Simulation summary

According to r2SCAN, Au2Th (P6/mmm) has a lowest zone-center optical phonon frequency (negative if imaginary) of 61.33 cm-1. At the MACE-MPA-0+D3(BJ) (machine-learned potential) level, AlGa2N3 (P3m1) shows a lowest zone-center optical phonon frequency (negative if imaginary) of 111.1 cm-1.